amorphous indium gallium oxide with an atomic In:Ga ratio of 1:2, O atom (of a hydroxyl; neighbours Ga at 1.93 Å (which has 4 O), In at 2.28 Å (7 O); H at 1.003 Å; 1.0 Å from the defect) at interstitial H (charge -1; as a hydroxyl; nearest metals Ga at 2.4 Å, In at 2.6 Å, Ga at 2.7 Å, Ga at 2.8 Å and Ga at 3.1 Å)
functional: r2SCAN
remark: not checked against measurements; a learned potential made the glass; metals trap two of the electrons, and in HSE06 such forms are almost never as stable as charge +1; includes a lasting rearrangement of the glass; without the cell's charged background, about 0.2 eV higher per unit of positive charge; with the core hole its sign may differ
initial-state O 1s binding-energy shift (relative to its element's mean in the defect-free film): 0.48 eV
initial-state O 1s binding-energy shift (relative to the same atom without the defect): 0.63 eV

acid hydrolysis of the Si–O bond in the low-k organosilicate cluster model Si(CH3)2(OH)-OH by aqueous H3O⁺, 3 additional explicit water molecules, 1 M etchant, associative mechanism
functional: ωB97M-V/SMD//B3LYP-D4
remark: this method missed its lab check; the change with temperature is unreliable; probably too high, as the hydronium must stay beside the bond
Gibbs energy barrier at 80 °C (largest rise from the reactants or any minimum reached first): 84.5 kJ/mol
log10 of the Eyring rate per bond in s⁻¹ (80 °C, 1 mol/L of etchant): 0.4
Gibbs energy barrier at 160 °C (largest rise from the reactants or any minimum reached first): 99.9 kJ/mol
log10 of the Eyring rate per bond in s⁻¹ (160 °C, 1 mol/L of etchant): 0.9